DFT results

half-Heusler ZrPdGe, (110) slab, 8.6 Å film / HISS / calculated bandgap energy: 0.5 eV
rhombohedral Ba3Ca3AsP5 (space group R3) / DFT-PBEsol / S-wave velocity of the polycrystalline material: 2.691 km/s / Debye characteristic temperature from elastic data: 291.9 K
tetragonal InAl2NP2 (space group I-4m2), (100) slab, 9.4 Å film / TASK / EA: 3.5 eV
monoclinic Ga8AlInAs2P8 (space group C2) / DFT-PBEsol / mean atomic volume: 21 Å³ per atom
hexagonal BaPd3Ga2 (space group P6/mmm), Cd_Ga center, 1 in 12 / r²SCAN+SOC (remark: doubtful: it includes the strain energy of another functional's geometry) / substitution energy E_sub: 0.6 eV
orthorhombic In4NP3 (space group Amm2), Ru_In center (next to 4 P), 1 in 16 / DFT-PBEsol / substitution energy E_sub: 0.2 eV
rhombohedral SrNiCu2 (space group R3m), (11-20) slab, 6.2 Å film / MS1 / work function φ: 3.4 eV
tetragonal HfIr8 (space group I4/mmm) / DFT-PBEsol / bulk elastic modulus: 343 GPa
trigonal Hf2ZrTiS8 (space group P3m1) / HSE06+D3(BJ) / calculated largest eigenvalue gap in the neighborhood of the Fermi level: 1.244 eV / calculated gap between the highest occupied and lowest unoccupied levels: 1.244 eV
Mo2PtC (space group P-3m1) / WC / density of electronic states g(E) within roughly 0.4 eV on either side of the Fermi level: 0.717 states/eV per atom
tetragonal YRhBi2 (space group P4/nmm), neutral Va_Y center, 32-atom cell, from the pure elements / DFT (r2SCAN) (remark: doubtful) / defect formation energy: 2.9 eV
trigonal Na2ZrF6 (space group P-31m), neutral O_i center, 27-atom cell, from the pure elements / MACE-MPA-0 (machine-learned potential) / defect formation energy: 2.5 eV
Zn3Al2Sn3N8 (space group P-4), neutral Sn vacancy (site 2 of 2), 32-atom cell / DFT-PBEsol (remark: doubtful: the moment doesn't fit the electron count, so bands are partly filled on this k-mesh) / net μ_spin per cell: 0.867 μ_B / largest atomic spin magnetic moment: 0.139 μ_B
orthorhombic SrO4Cl2 (space group Ccce), atomically thin sheet, 1 layer / HSE06+D3 / calculated bandgap energy: 4.9 eV
triclinic Ni8SnAs2 (space group P-1), (100) slab, 8.2 Å film / DFT (LDA) (remark: doubtful: it includes the strain energy of another functional's geometry) / surface energy σ: 1.8 J/m^2
CsSnGaF6 (space group P1), neutral Ga interstitial, 27-atom cell / DFT (r2SCAN) / net μ_spin per cell: 1 μ_B / largest atomic spin magnetic moment: 0.236 μ_B